Calculated properties

formula & space group & case & method & calculated band gap [eV] \\
\hline
CoAuAgSn2(11-20) & No. 156 & 8.7 Å thick film & DFT-HSE06 & 0.00 \\